{"formula": "initially bare Mo(110), then modified (added Br: 10.7 per nm²)", "case": "recoil ejection of Br from the surface, kick along the outward normal to the Br atom, which has 1 Br-Mo bond to the surface and is outermost, 0.84 nm² cell at 0 K, one trajectory after a recoil of 2.502 eV", "xc": "r2SCAN molecular dynamics", "remark": "the fragment may still share charge with the slab where its flight was stopped", "height of the Br atom above its initial position at 23.08 fs [Å]": 0.55, "height of the Br atom above its initial position at 43.15 fs [Å]": 1.00, "height of the Br atom above its initial position at 69.83 fs [Å]": 1.54, "height of the Br atom above its initial position at 100.22 fs [Å]": 2.07, "height of the Br atom above its initial position at 128.87 fs [Å]": 2.51, "height of the Br atom above its initial position at 164.87 fs [Å]": 3.02}